At the HSE06+D3(BJ) level, InGaSSe [P63mc] shows a cell volume per atom of 24.3 Å3/atom.
At the DD-r2SCANH level, monoclinic Sc2InGaN4 [P2/m] (ε_biax = +0.8% in the (001) plane) shows a calculated VBM–CBM gap of 2.71 eV.
According to r2SCAN, cubic La3SnO [Pm-3m] (ε_biax = +1.6% in the (001) plane) (remark: without LO-TO splitting) has a highest optical phonon frequency at Γ of 344 cm⁻¹.
At the PBEsol level, triclinic SrCl4 [P-1] shows a calculated smallest direct gap of 2.759 eV.